r2SCAN on HSE06 geometries predicts that the complex formed by a chlorine substitutional on oxygen and a carbon substitutional on oxygen in baddeleyite (ZrO2) (charge -2, spin 1/2, on the O site with 4 Zr at a mean 2.21 Å and the O site with 3 Zr at a mean 2.09 Å, about C1 symmetry, nucleus: Cl with 3 Zr at 2.41 to 2.64 Å, 2 O at 2.63 to 2.69 Å and 1 C at 2.72 Å, part of the defect, 2.41 Å from the atom with the most spin) has a ³⁵Cl quadrupole coupling constant of 11.2 MHz and a spin density integrated over the atom's Voronoi cell of 0.015 electrons.